Computed values

[r2SCAN+rVV10] hydroxylated (0001) slab of hexagonal La2O3 (OH coverage: 10.0 nm⁻²), Cl atom (in AlCl2; bonded to Al; accepting an H bond from O; one of 2 alike) of the adsorbed product of the step O-H* + AlCl3 → O-AlCl2* + HCl, adsorbed at an areal density of 0.83/nm² (remark: one of several forms of this termination; the surface is metastable, as it has a lower form; the product may have lower forms): bond length d(Cl-Al) = 2.15 Å, H···acceptor distance of the hydrogen bond accepted from O = 2.45 Å, height h above the top non-H atom of the adsorbate-free slab = 2.5 Å
[r2SCAN+rVV10] (111) face of TiN with NH filling all positions of the missing next nitrogen layer, Cl atom (bonded to Al; accepting 2 H bonds from N; one of 3 alike) of intact adsorbed AlCl3, adsorbed at an areal density of 1.08/nm² (remark: an idealized termination; a bond of the surface opens): bond length d(Cl-Al) = 2.17 Å, closest H···acceptor contact distance in hydrogen bonds received from N–H groups = 2.32 Å, height h above the top non-H atom of the adsorbate-free slab = 2.8 Å